Computed values

Formula  Symmetry  System  Theory  Result
Mg2Cd3SSe4  R3m, #160  biaxially strained by -1.5% in the (0001) plane  vdW-DF2  energy relative to the unstrained cell 3.394 meV/atom; mean in-plane stress, positive in tension -1.169 GPa
SiGe  Imm2, #44  -2.4% biaxial (001) strain at constant perpendicular cell length  Tersoff (force field)  energy relative to the unstrained cell 17.33 meV/atom; mean in-plane stress, positive in tension -5.359 GPa
RbKLi2Se2  P4mm, #99  biaxially strained by -1.5% in the (110) plane  GGA-PBEsol  energy relative to the unstrained cell 2.220 meV/atom; mean in-plane stress, positive in tension -0.911 GPa
TaNiGa  F-43m, #216  +2% biaxial (001) strain at constant perpendicular cell length  r²SCAN  energy relative to the unstrained cell 15.56 meV/atom; mean in-plane stress, positive in tension 7.702 GPa
rocksalt SrO  -  shear strain of +2.4% between the [001] and [110] directions  r²SCAN  energy relative to the unstrained cell 1.768 meV/atom; shear stress 1.332 GPa
Nb2MoO8  P1, #1  biaxially strained by +1.6% in the (001) plane  SevenNet-l3i5 (machine-learned potential)  energy relative to the unstrained cell 3.884 meV/atom; mean in-plane stress, positive in tension 2.510 GPa
MgCu2SiS4  I-42m, #121  biaxially strained by +0.75% in the (001) plane  GGA-PBEsol  energy relative to the unstrained cell 0.610 meV/atom; mean in-plane stress, positive in tension 0.712 GPa
TiIrRhPt  Pmmm  +3% uniaxial strain along [100], other dimensions held  PET-OMAD-S (machine-learned potential)  energy relative to the unstrained cell 15.24 meV/atom; uniaxial stress, positive in tension 10.73 GPa